Relaxed structures from a DFT study of Ti on Si's site at the 90° Shockley partial in Si (Fd-3m)

They can include metastable forms and reference structures, such as a clean host or a free molecule. Learned potentials proposed many of the starting structures, and made any amorphous part.

The defect in the dipole's cell (Si575Ti, charge -2, net moment 1.9 μB), relaxed in r2SCAN:
576
Lattice="18.8433 -18.9121 -0.0004 21.0148 18.9121 -0.0003 0 0 15.3992" pbc="T T T"
Si 16.458 -12.987 0.046
Si 23.085 -12.993 0.042
Si 18.673 -12.2 0.038
Si 25.258 -12.16 0.035
Si 11.93 -9.845 0.033
Si 18.64 -9.84 0
Si 14.169 -9.044 0.003
Si 9.706 -5.777 0.047
Si 30.723 5.794 0.046
Si 26.265 9.045 0.012
Si 21.788 9.85 0.001
Si 28.498 9.863 0.035
Si 15.162 12.172 0.03
Si 21.751 12.211 0.036
Si 17.336 13.004 0.036
Si 23.966 13.001 0.045
Si 21.004 -16.152 0.094
Si 16.554 -15.348 0.084
Si 7.475 -6.649 0.05
Si 9.695 -3.36 0.065
Si 31.811 -2.93 0.083
Si 5.062 -2.745 0.099
Si 35.358 2.761 0.098
Si 8.646 2.891 0.122
Si 30.731 3.375 0.068
Si 4.339 3.566 0.094
Si 32.952 6.667 0.05
Si 17.233 15.356 0.087
Si 23.866 15.361 0.083
Si 19.41 16.162 0.089
Si 4.726 -0.391 0.237
Si 37.936 -0.391 0.17
Si 2.47 0.401 0.173
Si 35.681 0.401 0.231
Si 31.469 -0.64 0.395
Si 9.096 0.61 0.506
Si 29.316 -0.577 1.349
Si 11.357 0.616 1.46
Si 15.756 -0.391 1.716
Si 26.377 -5.908 1.845
Si 26.446 -3.564 1.814
Si 13.15 -3.466 1.834
Si 19.899 -3.541 1.837
Si 28.657 -2.826 1.783
Si 15.451 -2.736 1.831
Si 22.137 -2.747 1.831
Si 22.46 -0.399 1.799
Si 18.017 0.393 1.774
Si 24.75 0.363 1.787
Si 18.295 2.743 1.828
Si 11.776 2.901 1.794
Si 20.534 3.546 1.842
Si 13.99 3.595 1.814
Si 14.054 5.935 1.848
Si 15.294 -9.835 1.931
Si 21.948 -9.844 1.919
Si 28.519 -9.799 1.866
Si 17.525 -9.053 1.92
Si 24.146 -9.035 1.908
Si 30.726 -6.773 1.855
Si 17.558 -6.689 1.881
Si 24.169 -6.689 1.871
Si 19.791 -5.902 1.873
Si 13.086 -5.846 1.885
Si 25.018 2.721 1.867
Si 27.335 3.435 1.898
Si 27.363 5.832 1.913
Si 20.639 5.906 1.875
Si 16.261 6.703 1.871
Si 22.874 6.695 1.887
Si 9.688 6.796 1.864
Si 16.28 9.047 1.906
Si 22.903 9.06 1.92
Si 11.899 9.821 1.863
Si 25.133 9.849 1.932
Si 18.476 9.855 1.917
Si 17.691 -16.142 2.017
Si 19.889 -15.35 2.012
Si 13.094 -13.014 1.98
Si 19.786 -12.994 1.969
Si 15.319 -12.207 1.965
Si 21.985 -12.199 1.961
Si 10.817 -9.016 1.959
Si 10.827 -6.611 1.96
Si 32.909 -5.975 1.963
Si 6.317 -5.879 1.979
Si 32.843 -3.644 2.036
Si 6.243 -3.507 2.012
Si 34.974 -2.753 2.021
Si 8.464 -2.64 2.023
Si 31.952 2.656 2.022
Si 5.436 2.766 2.029
Si 34.172 3.522 2.009
Si 7.567 3.657 2.035
Si 7.509 5.988 1.966
Si 29.614 6.631 1.968
Si 29.613 9.037 1.959
Si 18.436 12.21 1.955
Si 25.106 12.221 1.964
Si 20.634 13.004 1.965
Si 20.527 15.361 2.007
Si 22.724 16.153 2.015
Si 1.397 -0.399 2.093
Si 39.004 0.408 2.092
Si 34.61 -0.403 2.182
Si 5.796 0.417 2.183
Si 32.323 0.311 2.337
Si 8.078 -0.303 2.368
Ti 27.653 0.584 2.81
Si 12.386 -0.297 3.45
Si 14.678 0.404 3.619
Si 29.615 -3.72 3.729
Si 25.344 -2.845 3.74
Si 19.094 -0.4 3.701
Si 21.349 0.406 3.712
Si 15.002 2.749 3.731
Si 10.775 3.752 3.744
Si 18.629 -9.852 3.85
Si 25.225 -9.826 3.838
Si 20.841 -9.067 3.841
Si 27.42 -9.049 3.792
Si 14.204 -6.653 3.814
Si 20.861 -6.717 3.804
Si 27.419 -6.729 3.774
Si 29.629 -6.027 3.766
Si 16.456 -5.893 3.803
Si 23.069 -5.932 3.794
Si 23.143 -3.595 3.764
Si 16.554 -3.531 3.762
Si 18.815 -2.749 3.761
Si 12.029 -2.639 3.752
Si 25.666 -0.555 3.798
Si 21.623 2.757 3.763
Si 17.225 3.538 3.755
Si 23.888 3.539 3.774
Si 17.329 5.895 3.791
Si 23.983 5.904 3.807
Si 10.781 6.058 3.778
Si 12.999 6.743 3.777
Si 19.544 6.698 3.803
Si 26.236 6.674 3.825
Si 12.998 9.065 3.789
Si 19.572 9.057 3.837
Si 15.196 9.836 3.835
Si 21.788 9.85 3.848
Si 21.004 -16.152 3.944
Si 16.548 -15.351 3.935
Si 16.452 -12.992 3.897
Si 23.084 -12.994 3.892
Si 18.666 -12.209 3.889
Si 25.257 -12.16 3.885
Si 11.945 -9.822 3.884
Si 14.179 -9.029 3.853
Si 7.477 -6.648 3.899
Si 9.707 -5.776 3.896
Si 9.696 -3.36 3.914
Si 31.73 -2.835 3.948
Si 5.063 -2.745 3.949
Si 28.537 2.651 3.87
Si 35.351 2.758 3.948
Si 30.789 3.458 3.928
Si 4.338 3.566 3.944
Si 30.759 5.846 3.906
Si 32.974 6.702 3.901
Si 26.262 9.058 3.851
Si 28.499 9.865 3.883
Si 15.162 12.17 3.878
Si 21.752 12.212 3.884
Si 17.335 13.005 3.885
Si 23.967 13.002 3.894
Si 17.232 15.359 3.933
Si 23.867 15.362 3.932
Si 19.41 16.162 3.939
Si 37.932 -0.392 4.025
Si 2.47 0.401 4.023
Si 8.646 2.89 3.972
Si 4.726 -0.391 4.086
Si 35.675 0.401 4.086
Si 31.164 -0.554 4.272
Si 9.098 0.61 4.355
Si 28.77 -0.43 4.929
Si 11.359 0.615 5.311
Si 28.593 -2.756 5.568
Si 15.755 -0.391 5.565
Si 18.017 0.394 5.624
Si 24.583 0.393 5.62
Si 11.777 2.901 5.644
Si 28.519 -9.799 5.715
Si 30.726 -6.775 5.695
Si 17.554 -6.691 5.734
Si 24.159 -6.702 5.723
Si 19.785 -5.905 5.726
Si 26.366 -5.935 5.701
Si 13.087 -5.844 5.736
Si 26.43 -3.602 5.659
Si 13.15 -3.465 5.685
Si 19.886 -3.546 5.695
Si 15.451 -2.736 5.682
Si 22.116 -2.746 5.687
Si 22.353 -0.391 5.662
Si 18.294 2.743 5.677
Si 24.993 2.734 5.683
Si 20.531 3.548 5.69
Si 27.29 3.52 5.685
Si 13.991 3.594 5.664
Si 14.055 5.934 5.698
Si 20.638 5.908 5.724
Si 16.262 6.702 5.72
Si 22.872 6.698 5.734
Si 9.688 6.796 5.714
Si 11.9 9.819 5.711
Si 13.096 -13.008 5.831
Si 19.785 -12.996 5.819
Si 15.321 -12.205 5.818
Si 21.983 -12.203 5.812
Si 21.944 -9.85 5.771
Si 15.294 -9.834 5.783
Si 17.524 -9.054 5.772
Si 10.818 -9.011 5.81
Si 24.14 -9.044 5.761
Si 10.828 -6.608 5.811
Si 32.902 -5.961 5.795
Si 6.318 -5.879 5.829
Si 32.831 -3.624 5.848
Si 27.339 5.888 5.758
Si 7.51 5.988 5.816
Si 29.603 6.646 5.814
Si 16.281 9.046 5.754
Si 29.613 9.046 5.812
Si 22.902 9.062 5.769
Si 18.477 9.854 5.766
Si 25.133 9.85 5.78
Si 18.437 12.21 5.803
Si 25.107 12.222 5.813
Si 20.635 13.003 5.814
Si 17.69 -16.143 5.866
Si 19.888 -15.352 5.862
Si 6.245 -3.507 5.862
Si 34.968 -2.753 5.862
Si 8.464 -2.64 5.873
Si 1.399 -0.399 5.943
Si 39.006 0.408 5.941
Si 31.972 2.677 5.874
Si 5.437 2.766 5.878
Si 34.188 3.53 5.869
Si 7.568 3.657 5.884
Si 20.528 15.36 5.855
Si 22.725 16.153 5.864
Si 34.562 -0.41 6.009
Si 5.798 0.417 6.031
Si 32.257 0.313 6.136
Si 8.079 -0.303 6.217
Si 28.006 0.318 7.15
Si 12.387 -0.297 7.301
Si 29.609 -3.685 7.509
Si 25.73 -0.396 7.472
Si 14.68 0.404 7.471
Si 27.425 -9.052 7.645
Si 27.426 -6.733 7.624
Si 29.629 -6.003 7.592
Si 23.094 -5.891 7.643
Si 16.546 -3.536 7.616
Si 23.195 -3.536 7.608
Si 18.804 -2.751 7.617
Si 25.414 -2.744 7.57
Si 12.029 -2.638 7.604
Si 19.063 -0.398 7.572
Si 21.301 0.411 7.583
Si 15.002 2.749 7.582
Si 28.387 2.651 7.592
Si 21.614 2.759 7.615
Si 17.226 3.537 7.606
Si 23.882 3.544 7.609
Si 10.776 3.752 7.594
Si 17.33 5.893 7.64
Si 10.782 6.057 7.628
Si 13 6.742 7.626
Si 12.999 9.064 7.637
Si 16.457 -12.988 7.747
Si 23.085 -12.994 7.743
Si 18.671 -12.202 7.739
Si 25.259 -12.161 7.735
Si 11.929 -9.843 7.734
Si 18.637 -9.842 7.701
Si 25.227 -9.828 7.689
Si 20.851 -9.051 7.691
Si 14.168 -9.043 7.703
Si 14.195 -6.663 7.666
Si 20.88 -6.693 7.654
Si 16.449 -5.899 7.655
Si 9.706 -5.774 7.747
Si 30.718 5.8 7.747
Si 23.977 5.91 7.657
Si 19.544 6.698 7.653
Si 26.225 6.698 7.677
Si 32.949 6.67 7.75
Si 19.573 9.057 7.686
Si 26.254 9.073 7.71
Si 15.195 9.842 7.678
Si 21.788 9.85 7.698
Si 28.496 9.87 7.735
Si 15.158 12.179 7.714
Si 21.753 12.211 7.733
Si 17.334 13.005 7.731
Si 23.968 13.001 7.743
Si 21.005 -16.153 7.793
Si 16.556 -15.349 7.787
Si 7.476 -6.644 7.751
Si 9.696 -3.358 7.765
Si 31.753 -2.873 7.791
Si 5.064 -2.746 7.798
Si 35.361 2.761 7.799
Si 8.647 2.891 7.822
Si 30.72 3.384 7.757
Si 4.34 3.565 7.794
Si 17.229 15.359 7.777
Si 23.869 15.361 7.78
Si 19.408 16.162 7.785
Si 4.731 -0.391 7.935
Si 37.919 -0.393 7.862
Si 2.476 0.401 7.87
Si 35.652 0.398 7.911
Si 31.306 -0.591 8.163
Si 9.098 0.611 8.205
Si 29.03 -0.597 9.026
Si 11.358 0.615 9.162
Si 28.643 -2.879 9.449
Si 15.745 -0.391 9.426
Si 24.671 0.404 9.424
Si 30.723 -6.763 9.53
Si 26.37 -5.92 9.542
Si 26.432 -3.581 9.499
Si 13.147 -3.467 9.537
Si 19.899 -3.541 9.542
Si 15.447 -2.737 9.536
Si 22.134 -2.736 9.529
Si 22.411 -0.386 9.48
Si 18.001 0.395 9.491
Si 18.29 2.744 9.531
Si 24.979 2.75 9.533
Si 11.778 2.9 9.495
Si 27.279 3.487 9.529
Si 13.992 3.594 9.515
Si 20.528 3.55 9.543
Si 14.055 5.934 9.548
Si 15.294 -9.835 9.632
Si 21.948 -9.845 9.62
Si 28.521 -9.801 9.566
Si 17.525 -9.052 9.621
Si 24.144 -9.038 9.609
Si 17.558 -6.689 9.583
Si 24.165 -6.694 9.57
Si 32.909 -5.976 9.646
Si 19.79 -5.9 9.575
Si 13.084 -5.847 9.587
Si 20.635 5.91 9.577
Si 27.34 5.868 9.588
Si 16.263 6.701 9.568
Si 22.869 6.7 9.586
Si 9.69 6.794 9.565
Si 16.282 9.045 9.597
Si 22.9 9.064 9.621
Si 11.898 9.827 9.553
Si 18.478 9.853 9.615
Si 25.129 9.858 9.637
Si 18.438 12.208 9.65
Si 17.696 -16.141 9.716
Si 19.892 -15.349 9.712
Si 13.092 -13.013 9.678
Si 19.788 -12.993 9.669
Si 15.318 -12.206 9.666
Si 21.986 -12.199 9.662
Si 10.814 -9.017 9.659
Si 10.826 -6.612 9.662
Si 6.316 -5.877 9.681
Si 32.842 -3.644 9.702
Si 6.244 -3.506 9.713
Si 34.974 -2.756 9.711
Si 8.464 -2.64 9.724
Si 31.955 2.665 9.712
Si 5.437 2.766 9.729
Si 34.178 3.527 9.709
Si 7.568 3.656 9.734
Si 7.51 5.987 9.666
Si 29.598 6.636 9.66
Si 29.61 9.04 9.66
Si 25.104 12.227 9.668
Si 20.637 13.002 9.663
Si 20.53 15.359 9.701
Si 22.727 16.151 9.712
Si 1.4 -0.4 9.784
Si 39.008 0.408 9.776
Si 34.606 -0.408 9.871
Si 5.798 0.417 9.883
Si 32.322 0.321 10.028
Si 8.079 -0.303 10.068
Si 28.051 0.321 11.062
Si 12.383 -0.297 11.154
Si 25.763 -0.393 11.314
Si 14.674 0.405 11.328
Si 29.644 -3.733 11.406
Si 25.431 -2.738 11.423
Si 19.095 -0.398 11.413
Si 21.352 0.407 11.418
Si 28.402 2.657 11.444
Si 15.002 2.75 11.435
Si 10.775 3.751 11.444
Si 18.639 -9.84 11.55
Si 25.227 -9.826 11.537
Si 20.854 -9.047 11.54
Si 27.423 -9.048 11.492
Si 14.197 -6.662 11.515
Si 20.886 -6.689 11.503
Si 27.424 -6.727 11.47
Si 29.641 -6.04 11.456
Si 16.452 -5.898 11.504
Si 23.101 -5.885 11.491
Si 16.553 -3.535 11.465
Si 23.207 -3.528 11.454
Si 18.815 -2.749 11.464
Si 12.026 -2.64 11.454
Si 21.619 2.759 11.465
Si 17.227 3.539 11.461
Si 23.88 3.546 11.466
Si 17.328 5.897 11.493
Si 23.978 5.909 11.508
Si 10.782 6.057 11.478
Si 12.998 6.747 11.474
Si 19.545 6.697 11.508
Si 26.232 6.678 11.521
Si 12.996 9.07 11.483
Si 19.572 9.057 11.539
Si 15.199 9.83 11.526
Si 21.006 -16.152 11.644
Si 16.554 -15.346 11.633
Si 16.458 -12.986 11.595
Si 23.085 -12.993 11.592
Si 18.673 -12.2 11.588
Si 25.259 -12.16 11.585
Si 11.93 -9.843 11.583
Si 14.169 -9.043 11.553
Si 7.474 -6.648 11.6
Si 9.705 -5.777 11.597
Si 9.694 -3.361 11.615
Si 31.778 -2.891 11.649
Si 5.062 -2.745 11.649
Si 35.358 2.762 11.644
Si 30.732 3.385 11.608
Si 4.34 3.566 11.644
Si 30.72 5.801 11.596
Si 32.95 6.669 11.599
Si 26.257 9.06 11.555
Si 21.788 9.848 11.552
Si 28.495 9.865 11.584
Si 15.168 12.161 11.561
Si 21.751 12.21 11.586
Si 17.339 13 11.58
Si 23.966 13.001 11.598
Si 17.239 15.353 11.624
Si 23.865 15.361 11.634
Si 19.415 16.16 11.632
Si 37.949 -0.392 11.709
Si 2.469 0.4 11.719
Si 8.646 2.89 11.671
Si 4.725 -0.391 11.784
Si 35.701 0.406 11.76
Si 31.334 -0.61 12.02
Si 9.095 0.611 12.056
Si 29.065 -0.611 12.915
Si 11.354 0.616 13.012
Si 28.656 -2.887 13.318
Si 15.76 -0.391 13.271
Si 22.443 -0.387 13.333
Si 18.025 0.393 13.335
Si 24.711 0.403 13.285
Si 11.776 2.901 13.345
Si 28.52 -9.799 13.415
Si 30.731 -6.776 13.398
Si 17.561 -6.688 13.432
Si 24.168 -6.691 13.419
Si 19.795 -5.898 13.424
Si 26.374 -5.92 13.394
Si 13.085 -5.847 13.436
Si 26.441 -3.58 13.355
Si 13.149 -3.467 13.385
Si 19.906 -3.538 13.39
Si 15.45 -2.736 13.383
Si 22.145 -2.735 13.379
Si 18.299 2.743 13.383
Si 24.989 2.748 13.384
Si 20.54 3.544 13.4
Si 27.286 3.479 13.39
Si 13.989 3.598 13.364
Si 14.053 5.939 13.397
Si 20.641 5.905 13.429
Si 27.346 5.859 13.44
Si 16.26 6.705 13.421
Si 22.877 6.69 13.444
Si 9.688 6.796 13.413
Si 11.901 9.818 13.41
Si 13.095 -13.011 13.529
Si 19.788 -12.993 13.518
Si 15.321 -12.205 13.515
Si 21.986 -12.198 13.511
Si 15.295 -9.834 13.481
Si 21.949 -9.844 13.469
Si 17.527 -9.051 13.47
Si 10.815 -9.018 13.509
Si 24.145 -9.036 13.458
Si 10.826 -6.613 13.51
Si 32.921 -6 13.492
Si 6.316 -5.88 13.53
Si 32.871 -3.678 13.546
Si 7.51 5.987 13.515
Si 29.601 6.632 13.512
Si 16.279 9.05 13.454
Si 29.611 9.038 13.51
Si 22.903 9.056 13.475
Si 25.135 9.842 13.489
Si 18.476 9.855 13.467
Si 18.435 12.21 13.504
Si 25.106 12.216 13.518
Si 20.634 13.003 13.515
Si 17.692 -16.141 13.565
Si 19.89 -15.349 13.56
Si 6.242 -3.508 13.562
Si 34.991 -2.763 13.559
Si 8.462 -2.641 13.573
Si 1.4 -0.398 13.641
Si 39.008 0.409 13.637
Si 31.963 2.667 13.566
Si 5.437 2.766 13.578
Si 34.183 3.53 13.56
Si 7.568 3.656 13.584
Si 20.526 15.36 13.555
Si 22.723 16.154 13.564
Si 34.652 -0.41 13.703
Si 5.794 0.417 13.732
Si 32.394 0.33 13.839
Si 8.075 -0.304 13.918
Si 12.386 -0.297 15
Si 28.11 0.286 14.954
Si 25.808 -0.401 15.185
Si 14.678 0.406 15.17
Si 27.423 -9.047 15.342
Si 27.427 -6.726 15.324
Si 29.641 -6.029 15.314
Si 23.103 -5.885 15.341
Si 29.649 -3.719 15.283
Si 16.553 -3.535 15.311
Si 23.211 -3.529 15.306
Si 18.815 -2.751 15.31
Si 25.436 -2.74 15.279
Si 12.028 -2.639 15.302
Si 19.109 -0.402 15.264
Si 21.376 0.396 15.275
Si 28.41 2.634 15.307
Si 21.636 2.749 15.323
Si 15.001 2.751 15.281
Si 17.225 3.539 15.306
Si 23.907 3.523 15.333
Si 10.774 3.752 15.293
Si 17.328 5.896 15.341
Si 10.781 6.058 15.328
Si 12.998 6.744 15.327
Si 12.997 9.066 15.34
Si 25.227 -9.826 15.387
Si 20.855 -9.047 15.389
Si 14.197 -6.663 15.364
Si 20.888 -6.688 15.352
Si 16.452 -5.898 15.352
Si 23.99 5.893 15.367
Si 19.544 6.698 15.354
Si 26.246 6.655 15.384
Si 19.572 9.058 15.388
Si 15.196 9.838 15.385
